Computed values

With transition-state theory on optB88-vdW//r2SCAN+rVV10, we obtain for Mo(CO)6 adsorbed on a full inhibitor layer of bis(dimethylamino)dimethylsilane (bound by SiMe2(NMe2)2 + H* → SiC4H12N* + C2H7N; 2.1 per nm²), less one molecule per cell, on a-SiO<sub>2</sub> (4.1 OH/nm²) (1.45 nm² cell) (remark: not checked against measurements; one patch of a glass that a learned potential made; the reference layer relaxed to a lower form; the slab has a lower form; with estimated vibrations) a Arrhenius activation energy of molecular desorption (250 °C) of 0.70 eV, a log10 of the rate constant of molecular desorption in s⁻¹ (150 °C) of 8.1, a log10 of the rate constant of molecular desorption in s⁻¹ (250 °C) of 9.7 and a log10 of the rate constant of molecular desorption in s⁻¹ (350 °C) of 10.8.

With transition-state theory on rev-vdW-DF2//r2SCAN+rVV10, we obtain for bis(cyclopentadienyl)ruthenium adsorbed on a full inhibitor layer of 3-hexyne (bound by hexyne → C6H9* + ½ H2; 3.2 per nm²), less one molecule per cell, on bare (0001) face of ruthenium (1.57 nm² cell) (remark: not checked against measurements; with estimated vibrations) a Arrhenius activation energy of molecular desorption (250 °C) of 0.34 eV, a log10 of the rate constant of molecular desorption in s⁻¹ (150 °C) of 12.2 and a log10 of the rate constant of molecular desorption in s⁻¹ (250 °C) of 13.0.

Calculations on bis(ethylcyclopentadienyl)ruthenium adsorbed on a full inhibitor layer of (dimethylamino)trimethylsilane (bound by SiMe3(NMe2) + H* → SiC3H9* + C2H7N; 2.0 per nm²), less one molecule per cell, on β-Si3N4(0001) with 6.0 OH and 6.0 NH per nm² (1.50 nm² cell) with transition-state theory on rev-vdW-DF2//r2SCAN+rVV10 (remark: not checked against measurements; the slab has a lower form; with estimated vibrations) yield a Arrhenius activation energy of molecular desorption (250 °C) of 0.87 eV, a log10 of the rate constant of molecular desorption in s⁻¹ (150 °C) of 7.8, a log10 of the rate constant of molecular desorption in s⁻¹ (250 °C) of 9.8 and a log10 of the rate constant of molecular desorption in s⁻¹ (350 °C) of 11.2.